Calculated properties

| compound | space group | system | method | remark | result | observed |
|---|---|---|---|---|---|---|
| orthorhombic Bi2TeS5 | Cmcm, orthorhombic | - | HSE06 + SOC | - | undoped electrical conductivity over relaxation time along the c axis at 300 K 1.5e-05 ×10¹⁸ per Ω m s; undoped electrical conductivity over relaxation time along the c axis at 600 K 0.011 ×10¹⁸ per Ω m s; undoped electrical conductivity over relaxation time along the c axis at 900 K 0.11 ×10¹⁸ per Ω m s | - |
| orthorhombic Pt2Ge3 | Pnma, orthorhombic | electrons | r2SCAN + SOC | The undoped crystal's own electrons and holes change the coefficient by 10 μV/K or more up to 10²¹ per cm³ at 300 K, up to 10²¹ at 600 K and up to 10²¹ at 900 K, and the second set's often at heavier doping and lower temperature too. Those values hang on the overlap, and on giving electrons and holes the same relaxation time | S at carrier concentration 1e+18 cm⁻³ and T = 900 K -5 uV/K; S at carrier concentration 1e+19 cm⁻³ and T = 900 K -5 uV/K; S at carrier concentration 1e+20 cm⁻³ and T = 900 K -5 uV/K; S at carrier concentration 1e+21 cm⁻³ and T = 900 K -4 uV/K | - |
| monoclinic Ga2TeSeS | Cc, monoclinic | - | r2SCAN+rVV10 and r2SCAN | - | maximum thickness-shear electromechanical coupling coefficient k² 1.3 %; largest thin-film piezoelectric coefficient e31,f 0.24 C/m²; highest piezoelectric harvester figure of merit 0.48 GPa | - |
| trigonal CaSnTeO6 | P-31c, trigonal | - | DFT (r2SCAN) | - | Fröhlich polaron constant α of conduction electrons 1.84; binding energy of the electron polaron 122 meV; polaron effective mass m*p (electron) 0.61 m_e; hole–LO-phonon Fröhlich coupling αh 5.66; ⟨ħω_LO⟩ 65 meV | - |
| SrCuScSeS2 | Cmcm | - | HSE06 + SOC | - | S (undoped, τ ∝ 1/DOS, 900 K) -247 uV/K | - |
| tetragonal Ti3Pt4Sb4 | I-42m, tetragonal | 600 K | DFT (r2SCAN) | - | lattice thermal conductivity 6.1 W/m·K; kL (no isotope scattering) 6.1 W/m·K; phonon thermal conductivity κph in grains of size 100 nm 3.5 W/m·K; lattice thermal diffusivity αL 3.2 mm²/s; CV per unit volume 1.91 MJ/(m³ K); anharmonic phonon line width in % of frequency (heat-capacity-weighted average) 0.98 | - |
| ZnSe2O5 | Pbcn | - | DFT (r2SCAN) | - | ⟨ħω_LO⟩ 52 meV | - |
| rhombohedral Mg2SeS | R-3m, rhombohedral | - | DFT (r2SCAN) | - | average on-site IFC (Mg) 69 N/m; average on-site IFC (Se) 104 N/m; average on-site IFC (S) 94 N/m | - |
| tetragonal ReGaSi | P4/nmm, tetragonal | electrons | r2SCAN + SOC | The undoped crystal's own electrons and holes change the coefficient by 10 μV/K or more up to 10¹⁸ per cm³ at 300 K, up to 10¹⁹ at 600 K and up to 10²⁰ at 900 K, and the second set's often at heavier doping and lower temperature too. Those values hang on the gap, and on giving electrons and holes the same relaxation time. HSE06 gives these bands a gap of 0.63 eV | S at carrier concentration 1e+18 cm⁻³ and T = 300 K -512 uV/K; S at carrier concentration 1e+19 cm⁻³ and T = 300 K -352 uV/K; S at carrier concentration 1e+20 cm⁻³ and T = 300 K -170 uV/K; S at carrier concentration 1e+21 cm⁻³ and T = 300 K -58 uV/K | - |
| rhombohedral MgAl2Se2S2 | R-3m, rhombohedral | 300 K | r2SCAN+rVV10 | - | lattice thermal conductivity κL of an individual 100 nm crystallite along the a axis 12 W/m·K; phonon thermal conductivity in the b direction inside one 100 nm grain 12 W/m·K; κL along c in a single 100 nm grain 0.93 W/m·K | - |
| hexagonal CsPb(CO3)F (cesium lead carbonate fluoride) | P-6m2, hexagonal | holes | r2SCAN + SOC | - | S at carrier concentration 1e+18 cm⁻³ and T = 300 K 542 uV/K; S at carrier concentration 1e+19 cm⁻³ and T = 300 K 345 uV/K; S at carrier concentration 1e+20 cm⁻³ and T = 300 K 165 uV/K; S at carrier concentration 1e+21 cm⁻³ and T = 300 K 47 uV/K | - |
| monoclinic PrTaO4 (praseodymium orthotantalate) | P21/c, monoclinic | - | DFT (r2SCAN) | - | wavenumber of the most intense infrared band 304 cm-1; intensity of the strongest IR band 908 km/mol; summed IR intensity ΣI_IR 8359 km/mol; ωLO,max 844 cm-1 | - |
| MgS | R3m | electrons | r2SCAN + SOC | - | S at carrier concentration 1e+18 cm⁻³ and T = 900 K -483 uV/K; S at carrier concentration 1e+19 cm⁻³ and T = 900 K -289 uV/K; S at carrier concentration 1e+20 cm⁻³ and T = 900 K -135 uV/K | - |
| monoclinic ZrPN3 | C2/c, monoclinic | 300 K | DFT (r2SCAN) | - | 3rd-order/2nd-order force ratio in percent for thermal displacements with classical statistics 12; four-phonon percentage of the total scattering rate of heat-carrying phonons 5; coherence contribution to lattice thermal conductivity in percent 6 | - |
| O′3-type Na3Co2SbO6 | - | 300 K | r2SCAN+U | - | heat-carrier mean free path (median) 30 nm; median phonon group velocity (heat-carrying modes) 3.5 km/s; median phonon scattering time for heat-carrying modes 7.7 ps | - |
| AlGeTe | R-3m | - | r2SCAN+rVV10 | - | theoretical min. direct gap 0.88 eV; theoretical fundamental gap including spin–orbit effects 0.83 eV | - |
| tetragonal Al2CO (aluminum monoxycarbide) | I-42d, tetragonal | - | DFT (r2SCAN) | - | n (E ⊥ c) 2.265; nc 2.228 | Al2CO (hexagonal, P63mc): refractive index 2.11 (at 589 nm, in the basal plane), refractive index 2.16 (at 589 nm, along c) |
| cubic Cs2HfI6 (caesium hafnium iodide) | Fm-3m, cubic | - | r2SCAN+rVV10 and r2SCAN | - | wavenumber of the most intense Raman band 82 cm-1; percentage contribution of the strongest mode to the total integrated Raman intensity 64; Raman efficiency dS/dΩ of the most intense line 1100 ×10⁻⁹ per cm per sr; summed Raman efficiency ΣS_i (all peaks) 1800 ×10⁻⁹ per cm per sr; mean ε∞ 4.04 | - |
| HoRh3Si2 | P6/mmm | - | DFT (r2SCAN) | - | formation energy per atom -1.1 eV/atom | - |
| tetragonal Sr4CaF10 | I4/m, tetragonal | holes | HSE06 + SOC | - | peak τ-scaled power factor σS²/τ at 300 K 19 ×10¹⁰ W/(m K² s); peak τ-scaled power factor σS²/τ at 600 K 25 ×10¹⁰ W/(m K² s); peak τ-scaled power factor σS²/τ at 900 K 26 ×10¹⁰ W/(m K² s) | - |
| Mn3TiSe6 | R3 | at 300 K | DFT (r2SCAN) | metallic, and in good metals electrons carry most of the heat; the lattice part leaves out scattering by electrons, so may be too high | a-axis phonon thermal conductivity κph 1.7 W/m·K; κL,b 1.7 W/m·K; lattice part of the thermal conductivity along c 2.4 W/m·K | - |
| Sr2TmNbO6 | Imm2 | Sr 3d core level, reference: strontium, in space group 225 | DFT (r2SCAN) | - | EB referred to the valence-band maximum (VBM) 132.44 eV; core-level binding energy shift -1.76 eV; initial-state contribution to the binding energy shift -3.45 eV; final-state part of the XPS binding energy shift 1.69 eV | - |
| rhombohedral ZrTiN2 | R-3m, rhombohedral | - | DFT (r2SCAN) | - | relative change in cell parameter a (%) for a relative volume change of 1% 0.35; percent change in lattice parameter c per 1% change in volume 0.31 | - |
| K2Cd2O3 | P21/c | electrons | r2SCAN + SOC | - | S at carrier concentration 1e+18 cm⁻³ and T = 600 K -409 uV/K; S at carrier concentration 1e+19 cm⁻³ and T = 600 K -219 uV/K; S at carrier concentration 1e+20 cm⁻³ and T = 600 K -77 uV/K | - |